Formula, Case, Theory, Remark, Result
α-quartz silica, "Hf dopant on a Si site (HfSi), charge 0", DFT-r2SCAN, -, 4-atom average of the O net atomic charge (Bader) at 1.9 Å from the defect center -1.44 e; q_Bader(Si) for one atom 3.2 Å from the defect center 3.22 e; 3-atom average of the Si net atomic charge (Bader) at 3.3 Å from the defect center 3.22 e; q_Bader(O) for one atom 3.4 Å from the defect center -1.62 e; 2-atom average of the O net atomic charge (Bader) at 3.5 Å from the defect center -1.62 e; 3-atom average of the O net atomic charge (Bader) at 3.6 Å from the defect center -1.62 e
amorphous HfO2 surface with OH at an areal density of 6.7 nm⁻², "O atom (bonded to C, and to 2 Hf of the surface) of intact adsorbed MeCHO, coverage 0.84 per nm²", r2SCAN on r2SCAN+rVV10 geometries, "one small patch, and a learned potential made the glass; a bond of the surface opens", "ground-state Bader charge of O -1.26 e; final-state Bader charge of O, including the core-hole charge -0.74 e; increase in the adsorbate's Bader electron population with the core hole (an overestimate of the charge transfer) 0.33"